Compound & Symmetry & Theory & Result & observed \\
\hline
monoclinic YBr4O(ClO2) & Pc, #7 & r²SCAN & density ρ 3.74 g/cm^3; energy relative to the most stable decomposition products 254 meV/atom; atomisation energy per atom 3.04 eV per atom & - \\
orthorhombic V3BN & Cmcm, #63 & r²SCAN & density ρ 6.02 g/cm^3; atomisation energy per atom 6.00 eV per atom; DOS(EF) 0.482 per eV per atom & - \\
hexagonal ScTaN2 & P6_3/mmc, #194 & r²SCAN & density ρ 9.83 g/cm^3; energy relative to the most stable decomposition products -77 meV/atom; atomisation energy per atom 7.26 eV per atom; DOS(EF) 0.01 per eV per atom & - \\
trigonal CaSn2N2 & P-3m1, #164 & optB86b-vdW & density ρ 5.74 g/cm^3; energy relative to the most stable decomposition products -20 meV/atom & - \\
NaAlH4 & Cmc21 & r²SCAN & density ρ 1.46 g/cm^3; energy relative to the most stable decomposition products 19 meV/atom; atomisation energy per atom 2.52 eV per atom & NaAlH4 (tetragonal, I41/a): density 1.28 g/cm³ \\
Cr3Si-type Nb3Sb & - & r²SCAN & density ρ 9.03 g/cm^3; energy relative to the most stable decomposition products -140 meV/atom; atomisation energy per atom 5.82 eV per atom; DOS(EF) 0.33 per eV per atom & density 9.126 g/cm³ (β-W) \\
monoclinic HfTe3 & P2_1/m, #11 & r2SCAN+D4 & density ρ 7.93 g/cm^3; DOS(EF) 0.31 per eV per atom & - \\
BaZn2F6 & P-31m & r²SCAN & density ρ 4.56 g/cm^3; energy relative to the most stable decomposition products 24 meV/atom; atomisation energy per atom 4.26 eV per atom & - \\
cubic TlF & Fm-3m, #225 & r2SCAN+rVV10 & density ρ 8.86 g/cm^3; energy relative to the most stable decomposition products 64 meV/atom; atomisation energy per atom 3.44 eV per atom & TlF (Pbcm): density 8.23 g/cm³ (277 K), cohesive energy 582 kJ/mol (heats of formation) \\
CsCl-type RuSi & - & r²SCAN & density ρ 8.67 g/cm^3; energy relative to the most stable decomposition products 10 meV/atom; atomisation energy per atom 6.13 eV per atom; DOS(EF) 0.12 per eV per atom & density 8.5 g/cm³ (β, B2) \\
ferruccite (NaBF4) & Cmcm & r²SCAN & density ρ 2.62 g/cm^3; energy relative to the most stable decomposition products -196 meV/atom; atomisation energy per atom 4.98 eV per atom & density 2.47 g/cm³ (orthorhombic, 293 K) \\
monoclinic NaNbO2F2 & Pc, #7 & r²SCAN & density ρ 3.88 g/cm^3; atomisation energy per atom 5.55 eV per atom & - \\
tetragonal BaIn2PbBi & I-4m2, #119 & r²SCAN & density ρ 7.70 g/cm^3; energy relative to the most stable decomposition products 56 meV/atom; atomisation energy per atom 2.84 eV per atom; DOS(EF) 0.35 per eV per atom & - \\
hexagonal LiMgSb & P6_3mc, #186 & r²SCAN & density ρ 3.47 g/cm^3; energy relative to the most stable decomposition products 77 meV/atom; atomisation energy per atom 2.57 eV per atom & - \\
CH3O2N & P-1 & r2SCAN+D4 & density ρ 1.62 g/cm^3; energy relative to the most stable decomposition products 16 meV/atom & - \\
orthorhombic Lu2SiO4(CN2) & Pnma, #62 & r²SCAN & density ρ 5.74 g/cm^3; atomisation energy per atom 6.69 eV per atom & - \\
SrSnP & P4/nmm & r2SCAN+rVV10 & density ρ 4.65 g/cm^3; energy relative to the most stable decomposition products -22 meV/atom; atomisation energy per atom 3.88 eV per atom; DOS(EF) 0.27 per eV per atom & - \\
orthorhombic PbBi2Ta2O9 & Fmm2, #42 & r²SCAN & density ρ 9.51 g/cm^3; energy relative to the most stable decomposition products 10 meV/atom; atomisation energy per atom 5.75 eV per atom & - \\
NbSb2 & C2/m & r2SCAN+rVV10 & density ρ 8.22 g/cm^3; energy relative to the most stable decomposition products -115 meV/atom; atomisation energy per atom 4.46 eV per atom; DOS(EF) 0.12 per eV per atom & density 8.22 g/cm³ (monoclinic) \\
rhombohedral LiSnAs & R3m, #160 & r²SCAN & density ρ 4.55 g/cm^3; energy relative to the most stable decomposition products 51 meV/atom; atomisation energy per atom 2.94 eV per atom & - \\
Sb2O3 & P21/c & r2SCAN+rVV10 & density ρ 5.69 g/cm^3; atomisation energy per atom 4.25 eV per atom & Sb2O3 (phase not stated): density 5.67 g/cm³ (powder, white pigment, printed as relative density), cohesive energy 4.0547 eV per atom (0 K) \\
alpha-NaAlO2 & R-3m & r²SCAN & density ρ 3.63 g/cm^3; energy relative to the most stable decomposition products 28 meV/atom; atomisation energy per atom 5.37 eV per atom & density 3.61 g/cm³ (α-NaFeO2 type, high-pressure form, synthesised at 110 kbar and 900 C) \\
tetragonal CaSiP2 & I-42d, #122 & r²SCAN & density ρ 2.49 g/cm^3; energy relative to the most stable decomposition products 27 meV/atom; atomisation energy per atom 4.18 eV per atom & - \\
hexagonal Th3PtCd5 & P-62m, #189 & r²SCAN & density ρ 10.72 g/cm^3; energy relative to the most stable decomposition products 48 meV/atom; atomisation energy per atom 3.61 eV per atom; DOS(EF) 0.58 per eV per atom & - \\